First-principles data

•Si≡C3 defect near the Al2O3/4H-SiC(0001) interface, 0.8 Å into the 4H-SiC from interface 1, the Si face, (0001), of 4H-SiC against Al2O3, total charge 0, reaction: Si• + HCl → Si-Cl + H by RPBE (remark: one path at one site in one model; the path dips below its end; not checked against measurements) → energy of the final state relative to the neutral dangling bond alone and HCl in the gas 1.34 eV
threefold-coordinated Si with two O and one Si neighbours and an unpaired dangling bond, near the SiO2/Si(111) interface, 1.4 Å into the amorphous SiO2 from interface 1, total charge 0, reaction: Si• + HCl → Si-Cl + H by HSE06 (remark: one path at one site in one model; the released atom ends up bonded, not free; an end point may not be fully relaxed; not checked against measurements) → energy of the final state relative to the neutral dangling bond alone and HCl in the gas -0.67 eV